Simulation summary

PET-OMat-S (machine-learned potential) run on MnCoAl [P4/nmm] (remark: without LO-TO splitting) finished: highest phonon wavenumber at q = 0 (without LO–TO splitting) = 348 1/cm
DFT (r2SCAN) run on Ca3AsF3 [P21/m] (remark: without LO-TO splitting) finished: highest phonon wavenumber at q = 0 (without LO–TO splitting) = 464 1/cm
DFT (r2SCAN) run on ordered GaP0.5Sb0.5 [R3m], -2.4% biaxial strain in the (0001) plane (remark: without LO-TO splitting) finished: highest phonon wavenumber at q = 0 (without LO–TO splitting) = 364 1/cm
PET-OMat-S (machine-learned potential) run on LuSc2In2N5 [Imm2] (remark: without LO-TO splitting) finished: highest phonon wavenumber at q = 0 (without LO–TO splitting) = 577 1/cm